We ran DFT-r2SCAN on the vacancy–F complex ($\mathrm{V_{Sn}}$–$\mathrm{F_{O}}$) in romarchite (SnO) (charge -1) and found that its Bader charge of one Sn atom 3.9 Å from the defect center is 1.32 e, its Bader charge of one Sn atom 4.0 Å from the defect center is 1.31 e, its mean Bader charge on 2 Sn atoms at 4.7 Å from the defect centre is 1.31 e and its mean Bader charge on 2 O atoms at 5.2 Å from the defect centre is -1.32 e.